Calculated properties

## a-SiO2 with 4.1 surface OH sites per nm², etch step (*O)3SiF + CF2(g) → (*O)2SiF-CF2-*O (CF2 inserting into the Si-O back bond), Si site with starting neighbours F 1.58 Å, O 1.60 Å, O 1.61 Å, O 1.63 Å, the 1.60 Å bond being cleaved, cell area 1.45 nm²
transition-state theory on HSE06-D3(BJ)//r2SCAN+rVV10 results
remark: r2SCAN+rVV10 missed its lab check on barriers; one patch of a glass that a learned potential made; one site of one small amorphous model; the reference surface relaxed to a lower form; the surface is metastable, as it has a lower form
log10 of the rate of crossing the barrier in s⁻¹ (from the gas at 1 Torr, per free site, 25 °C): -8.5
log10 of the rate of crossing the barrier in s⁻¹ (from the gas at 1 Torr, per free site, 250 °C): -4.6
log10 of the rate of crossing the barrier in s⁻¹ (from the gas at 1 Torr, per free site, 600 °C): -2.4
log10 of the rate constant of crossing the barrier in s⁻¹ (from the adsorbed state, 25 °C): 0.8